Computed values

compound  symmetry  functional  net magnetic moment [μB/atom]
LaPdSb  P63mc  DFT-PBEsol  0.00
Au₄KSn₂  I4/mcm  DFT-PBE  0.00
ClSiY  Cmcm  r2SCAN+rVV10  0.00
As₂K₂Pd  Cmcm  r2SCAN+rVV10  0.00
CsO₂Sc  P2₁/c  DFT-r2SCAN  0.00
Ba₂CaH₆  P3̄m1  DFT-r2SCAN  0.00
AlF₂H  C2/c  DFT-r2SCAN  0.00
GaO₆Sc₃  R3̄  PBE0  0.00
Ti2Ir  I4/mmm  DFT-PBE  0.00
AcBa₂NbO₆  R3̄  DFT-r2SCAN  0.00
CRu₂SnTh₂  Immm  DFT-r2SCAN  0.00
FLi  -  DFT-r2SCAN  0.00